First-principles data

Q: What does DFT (r2SCAN) give for CsRb$_5$BaSi$_8$O$_{20}$ (space group No. 6) (temperature: 300)?
A: The lattice thermal conductivity along c at 300 K by the Boltzmann equation in r2SCAN is 0.45 W/(m K).